Computed values

Task: estimate the DFT-r2SCAN result for dolomite-type MgSn(BO3)2.
Answer: depth of the self-trapped electron's level 2.19 eV, electron self-trapping energy 0.64 eV and depth of the level of an electron self-trapped on Sn 2.19 eV